Computed values

Within LAK with a full core hole on r2SCAN geometries, an O atom (neighbours Zn at 1.92 Å (which has 4 O), Zn at 1.99 Å (5 O), Zn at 2.09 Å (5 O), Zn at 2.12 Å (5 O)) in In-Zn-O in the amorphous phase (In:Zn at. ratio 1:5) (defect-free, melt-quenched sample 1, broadened by 1 eV, energy scale aligned to the experimental peak of ZnO) (remark: not checked against measurements; a learned potential made the glass) is found to have a maximum cross-section σ_max of the 1st of 3 O K-edge absorption peaks of 1.17 Mb, an O K-edge absorption cross section at the 2nd of 3 peaks of 0.89 Mb and an O K-edge absorption cross section at the 3rd of 3 peaks of 0.38 Mb.

Within r2SCAN with a full core hole, an O atom (of a hydroxyl; neighbours Ga at 1.88 Å (which has 4 O), Ga at 1.90 Å (4 O); H at 1.003 Å; 1.0 Å from the defect) at interstitial H (charge +1; as a hydroxyl; nearest metals Ga at 2.4 Å, Ga at 2.5 Å, Zn at 2.8 Å, Zn at 2.8 Å and Ga at 3.0 Å) in Ga-Zn-O in the amorphous phase (Ga:Zn at. ratio 1:1) (1 eV line broadening, absolute energy scale set by the measured peak of ZnO) (remark: not checked against measurements; a learned potential made the glass) is found to have an O K-edge XANES peak cross-section (only peak) of 1.44 Mb.

Within r2SCAN with half a core hole, an O atom (neighbours In at 2.12 Å (which has 5 O), In at 2.13 Å (5 O), Ga at 2.20 Å (5 O), In at 2.38 Å (6 O); 2.22 Å from the defect) at an O vacancy (charge +2; the missing O was bonded to 4 In; nearest metals In at 2.2 Å, In at 2.3 Å, In at 2.3 Å, In at 2.5 Å and In at 3.6 Å) in In-Ga-O in the amorphous phase (In:Ga at. ratio 2:1) (1 eV line broadening, absolute energy scale set by the measured peak of ZnO) (remark: not checked against measurements; a learned potential made the glass) is found to have a maximum cross-section σ_max of the 1st of 3 O K-edge absorption peaks of 1.00 Mb, an O K-edge absorption cross section at the 2nd of 3 peaks of 1.02 Mb and an O K-edge absorption cross section at the 3rd of 3 peaks of 0.41 Mb.

An O atom (neighbours Ga at 1.85 Å (which has 4 O), Ga at 2.00 Å (5 O), In at 2.10 Å (6 O)) in amorphous phase of In-Ga-Zn-O with 2:3:1 cation stoichiometry (defect-free, melt-quenched sample 8, broadened by 1 eV, energy scale aligned to the experimental peak of ZnO) was studied in LAK with a full core hole on r2SCAN geometries (remark: not checked against measurements; a learned potential made the glass), where its maximum cross-section σ_max of the 1st of 2 O K-edge absorption peaks equals 1.09 Mb and its O K-edge absorption cross section at the 2nd of 2 peaks equals 0.62 Mb.

An O atom (neighbours Zn at 1.94 Å (which has 4 O), Zn at 1.97 Å (5 O), Zn at 1.99 Å (4 O), Zn at 2.06 Å (4 O)) in amorphous Ga-Zn oxide (Ga:Zn = 1:5) (defect-free, quenched sample 6, 1 eV broadening, energy scale calibrated to ZnO's measured peak) was studied in r2SCAN with a full core hole (remark: not checked against measurements; a learned potential made the glass), where its maximum cross-section σ_max of the 1st of 4 O K-edge absorption peaks equals 1.18 Mb, its O K-edge absorption cross section at the 2nd of 4 peaks equals 0.80 Mb, its O K-edge absorption cross section at the 3rd of 4 peaks equals 0.50 Mb and its absolute height of the 4th of 4 oxygen K-edge XAS peaks equals 0.39 Mb.

An O atom (neighbours In at 2.05 Å (which has 6 O), In at 2.05 Å (6 O), In at 2.11 Å (6 O)) in amorphous phase of In-Ga-Zn-O with 3:1:1 cation stoichiometry (defect-free, melt-quenched sample 7, broadened by 1 eV, energy scale aligned to the experimental peak of ZnO) was studied in r2SCAN with a full core hole (remark: not checked against measurements; a learned potential made the glass), where its maximum cross-section σ_max of the 1st of 3 O K-edge absorption peaks equals 1.04 Mb, its O K-edge absorption cross section at the 2nd of 3 peaks equals 0.56 Mb and its O K-edge absorption cross section at the 3rd of 3 peaks equals 0.79 Mb.

Within r2SCAN with half a core hole, an O atom (of a hydroxyl; neighbours Zn at 2.06 Å (which has 4 O), Zn at 2.07 Å (4 O), Zn at 2.12 Å (4 O); H at 0.972 Å; 0.97 Å from the defect) at interstitial H (charge +1; as a hydroxyl; nearest metals Zn at 2.3 Å, Zn at 2.4 Å, Zn at 2.5 Å, Zn at 2.8 Å and In at 3.3 Å) in amorphous In-Zn oxide (In:Zn = 1:3) (1 eV broadening, energy scale calibrated to ZnO's measured peak) (remark: not checked against measurements; a learned potential made the glass; includes a lasting rearrangement of the glass) is found to have a maximum cross-section σ_max of the 1st of 3 O K-edge absorption peaks of 0.97 Mb, an O K-edge absorption cross section at the 2nd of 3 peaks of 1.46 Mb and an O K-edge absorption cross section at the 3rd of 3 peaks of 0.58 Mb.

Within r2SCAN with a full core hole, an O atom (neighbours Ga at 1.77 Å (which has 4 O), Ga at 1.78 Å (4 O); 1.89 Å from the defect) at an O vacancy (charge +2; the missing O was bonded to 3 Ga; nearest metals Ga at 2.4 Å, Ga at 2.7 Å, Ga at 2.8 Å, Ga at 3.0 Å and Ga at 3.0 Å) in Ga₂O₃ with an amorphous structure (1 eV line broadening, absolute energy scale set by the measured peak of ZnO) (remark: not checked against measurements; a learned potential made the glass) is found to have a maximum cross-section σ_max of the 1st of 4 O K-edge absorption peaks of 1.08 Mb, an O K-edge absorption cross section at the 2nd of 4 peaks of 0.74 Mb, an O K-edge absorption cross section at the 3rd of 4 peaks of 0.58 Mb and an absolute height of the 4th of 4 oxygen K-edge XAS peaks of 0.43 Mb.

Within r2SCAN with half a core hole, an O atom (neighbours Ga at 1.82 Å (which has 4 O), Ga at 1.86 Å (4 O), Zn at 2.03 Å (4 O)) in Ga-Zn-O in the amorphous phase (Ga:Zn at. ratio 5:1) (defect-free, melt-quenched sample 8, broadened by 1 eV, energy scale aligned to the experimental peak of ZnO) (remark: not checked against measurements; a learned potential made the glass) is found to have a maximum cross-section σ_max of the 1st of 4 O K-edge absorption peaks of 0.83 Mb, an O K-edge absorption cross section at the 2nd of 4 peaks of 1.15 Mb, an O K-edge absorption cross section at the 3rd of 4 peaks of 0.98 Mb and an absolute height of the 4th of 4 oxygen K-edge XAS peaks of 0.46 Mb.

Within r2SCAN with half a core hole, an O atom (of a hydroxyl; neighbours Zn at 2.11 Å (which has 4 O), In at 2.35 Å (6 O), In at 2.44 Å (6 O); H at 0.972 Å; 0.97 Å from the defect) at interstitial H (charge +1; as a hydroxyl; nearest metals Zn at 2.4 Å, In at 2.8 Å, In at 2.8 Å, In at 2.9 Å and In at 3.2 Å) in In-Zn-O in the amorphous phase (In:Zn at. ratio 2:1) (1 eV line broadening, absolute energy scale set by the measured peak of ZnO) (remark: not checked against measurements; a learned potential made the glass) is found to have a maximum cross-section σ_max of the 1st of 2 O K-edge absorption peaks of 1.28 Mb and an O K-edge absorption cross section at the 2nd of 2 peaks of 0.97 Mb.

An O atom (neighbours Ga at 1.76 Å (which has 4 O), Ga at 1.77 Å (4 O); 3.58 Å from the defect) at an O vacancy (charge +2; the missing O was bonded to 3 Ga and 1 Zn; nearest metals Ga at 2.4 Å, Ga at 2.4 Å, Ga at 2.5 Å, Zn at 2.7 Å and Zn at 3.0 Å) in amorphous Ga-Zn oxide (Ga:Zn = 2:1) (1 eV broadening, energy scale calibrated to ZnO's measured peak) was studied in r2SCAN with a full core hole (remark: not checked against measurements; a learned potential made the glass; includes a lasting rearrangement of the glass), where its maximum cross-section σ_max of the 1st of 3 O K-edge absorption peaks equals 0.95 Mb, its O K-edge absorption cross section at the 2nd of 3 peaks equals 0.83 Mb and its O K-edge absorption cross section at the 3rd of 3 peaks equals 0.45 Mb.

An O atom (neighbours Zn at 1.87 Å (which has 3 O), In at 2.17 Å (6 O), In at 2.20 Å (5 O), In at 2.25 Å (5 O); 2.56 Å from the defect) at an O vacancy (charge +2; the missing O was bonded to 2 In, 1 Ga and 1 Zn; nearest metals In at 2.4 Å, In at 2.5 Å, Zn at 2.6 Å, Ga at 2.8 Å and Zn at 2.9 Å) in amorphous phase of In-Ga-Zn-O with 2:1:3 cation stoichiometry (1 eV line broadening, absolute energy scale set by the measured peak of ZnO) was studied in LAK with a full core hole on r2SCAN geometries (remark: not checked against measurements; a learned potential made the glass), where its maximum cross-section σ_max of the 1st of 3 O K-edge absorption peaks equals 1.33 Mb, its O K-edge absorption cross section at the 2nd of 3 peaks equals 0.58 Mb and its O K-edge absorption cross section at the 3rd of 3 peaks equals 0.51 Mb.

Within r2SCAN with half a core hole, an O atom (neighbours Ga at 1.85 Å (which has 4 O), Ga at 1.95 Å (4 O), In at 2.19 Å (6 O), Zn at 2.29 Å (4 O)) in amorphous phase of In-Ga-Zn-O with 2:1:1 cation stoichiometry (defect-free, melt-quenched sample 8, broadened by 1 eV, energy scale aligned to the experimental peak of ZnO) (remark: not checked against measurements; a learned potential made the glass) is found to have a maximum cross-section σ_max of the 1st of 2 O K-edge absorption peaks of 1.37 Mb and an O K-edge absorption cross section at the 2nd of 2 peaks of 1.01 Mb.

Within r2SCAN with a full core hole, an O atom (neighbours Ga at 1.84 Å (which has 4 O), In at 2.02 Å (6 O), In at 2.10 Å (6 O); 2.98 Å from the defect) at an O vacancy (charge 0; the missing O was bonded to 2 Ga and 1 Zn; nearest metals Ga at 1.5 Å, Ga at 1.7 Å, Zn at 2.1 Å, Ga at 3.2 Å and In at 3.5 Å) in amorphous phase of In-Ga-Zn-O with 10:1:1 cation stoichiometry (1 eV line broadening, absolute energy scale set by the measured peak of ZnO) (remark: not checked against measurements; a learned potential made the glass; it may ionize in a larger cell) is found to have a maximum cross-section σ_max of the 1st of 2 O K-edge absorption peaks of 1.00 Mb and an O K-edge absorption cross section at the 2nd of 2 peaks of 0.90 Mb.

An O atom (neighbours Ga at 1.85 Å (which has 4 O), Zn at 1.92 Å (5 O), In at 2.04 Å (5 O); 3.28 Å from the defect) at an O vacancy (charge 0; the missing O was bonded to 1 In, 1 Ga and 2 Zn; nearest metals Ga at 1.6 Å, In at 1.6 Å, Zn at 2.7 Å, Zn at 2.9 Å and Ga at 3.1 Å) in amorphous In-Ga-Zn oxide (In:Ga:Zn = 1:1:2) (1 eV broadening, energy scale calibrated to ZnO's measured peak) was studied in r2SCAN with half a core hole (remark: not checked against measurements; a learned potential made the glass), where its maximum cross-section σ_max of the 1st of 4 O K-edge absorption peaks equals 0.74 Mb, its O K-edge absorption cross section at the 2nd of 4 peaks equals 0.99 Mb, its O K-edge absorption cross section at the 3rd of 4 peaks equals 0.80 Mb and its absolute height of the 4th of 4 oxygen K-edge XAS peaks equals 0.53 Mb.

Within LAK with a full core hole on r2SCAN geometries, an O atom (neighbours Ga at 1.88 Å (which has 4 O), Ga at 1.95 Å (4 O), In at 2.19 Å (6 O), In at 2.58 Å (6 O)) in amorphous phase of In-Ga-Zn-O with 1:4:1 cation stoichiometry (defect-free, melt-quenched sample 7, broadened by 1 eV, energy scale aligned to the experimental peak of ZnO) (remark: not checked against measurements; a learned potential made the glass) is found to have a maximum cross-section σ_max of the 1st of 2 O K-edge absorption peaks of 1.67 Mb and an O K-edge absorption cross section at the 2nd of 2 peaks of 0.81 Mb.